{"compound": "BaRhZnIn2", "space_group": "#123", "method": "DFT-r2SCAN", "modulus of rigidity [GPa]": 31.0, "Young's modulus [GPa]": 80.1, "ν": 0.29, "calculated density [g cm⁻³]": 6.78, "bulk modulus [GPa]": 63.4, "universal anisotropy index A^U": 3.3}
{"compound": "Y2Sc", "space_group": "#160", "method": "DFT-r2SCAN", "free-carrier plasma frequency [eV]": 2.53, "Fermi-surface rms average of vF [×10⁵ m/s]": 3.01, "resistivity–mean free path product (ρλ) [×10⁻¹⁶ Ω m²]": 23.8, "lowest plasma frequency ωp [eV]": 1.46, "maximum Drude plasma frequency [eV]": 2.93, "ρλ product along the best axis [×10⁻¹⁶ Ω m²]": 18.0}